1. Ge1 Si2 Sn1 (space group P3m1): r²SCAN density of states within about 0.4 eV of the Fermi level 0.058 states/eV per atom
2. molybdenum ditelluride, neutral tellurium vacancy (site 2 of 2) in a sheet, supercell size: 36 atoms, chemical potential limit: Te-rich: PET-MAD-S 1.6 (machine-learned potential) defect formation energy 1.91 eV
3. Ge1 Mg1 O6 Ti2 (space group R3): LDA mean electron mass 1.98 electron masses
4. Fe3 Sn1 (space group Fm3̄m), (110) surface, slab thickness = 6.3 Å: RPBE (remark: doubtful: it includes the strain energy of another functional's geometry) surface energy 1.55 J/m²
5. Ti2ZrN3 (space group I4/mmm), Nb substituting for Ti, 1 in 10: PET-OMAD-S (machine-learned potential) substitution energy 1.31 eV
6. indium (space group Fm3̄m), (001) surface, slab thickness = 7.0 Å: PBEsol surface energy 0.45 J/m² [experiment: In (I4/mmm): mean surface energy 0.63 J/m² (generally measured just below melting point)]
7. Ni2Ge (space group P63/mmc), (11-20) surface, 7.9 Å film: PBEsol work function 4.99 eV
8. diamond-cubic germanium (space group Fd3̄m), (111) surface, H-passivated thin film, t = 6.6 Å: PBEsol electron affinity 3.93 eV
9. Ga1 N3 Sc2 (space group I4/mmm), zirconium substituting for gallium, 1/5 substitution: vdW-DF-cx (remark: doubtful: it includes the strain energy of another functional's geometry) substitution energy -3.88 eV
10. tetragonal perovskite SRO (space group I4/mcm): r²SCAN (remark: doubtful: it includes the strain energy of another functional's geometry) energy of formation -2.07 eV per atom
11. Si2CGe (space group P3m1), neutral Ge-on-C antisite (site 2 of 2), 32-atom cell: r2SCAN+D3(BJ)-ATM density of states within about 0.4 eV of the Fermi level 0.102 states/eV per atom
12. MgCu2-type BaPd₂, neutral oxygen interstitial defect, supercell size: 24 atoms, chemical potential limit: Ba-rich: PBEsol defect formation energy -0.79 eV
13. TiAl2 (space group Cmmm), (010) surface, 18.1 Å film: PBEsol surface energy 1.74 J/m²
14. hafnium titanate, (001)-cut slab, ~7 Å thick, indexed on the ordered crystal's axes, outermost O replaced by Te: HSE06 computed smallest direct gap 1.316 eV
15. Pb1 S2 Sn1 (space group Amm2): PET-OMat-S (machine-learned potential) volume 26.2 Å³ per atom
16. Cd2 Mg1 O12 Sn4 Zn1 (space group R3): HSE06 computed band gap 2.91 eV